According to phonons alone in PBEsol, at 300 K, PdAlO2 (palladium aluminum oxide) (R-3m) has an electron λ_mfp(300 K) of 62.5 nm. According to GGA-PBE, CaAg2Sn2Te4 (calcium silver tin telluride) (R-3m) has a ΔH_f of -0.5 eV atom⁻¹.